Pd12SnBiAs2 in P2/m; SCAN+rVV10 (remark: doubtful: it includes the strain energy of another functional's geometry); mixing energy relative to Pd6BiAs and Pd6SnAs in the R-3m structure: 5.031 meV/atom